Simulation summary

Formula & Symmetry & Method & Net moment [μB per atom] \\
\hline
Heusler Cu2TiIn & Fm-3m & DFT (r2SCAN) & 0.00 \\